crystal & system & method & remark & vertical luminescence energy for valence-band hole capture, initial defect charge 0 [eV] \\
\hline
monoclinic HfO2 & interstitial boron, spin-polarized, total moment 0 μB at charge state +1 and 1 μB at charge state 0 & HISS & one charge is never the lowest (negative U); the host also self-traps holes; such values missed their lab check & 4.10 \\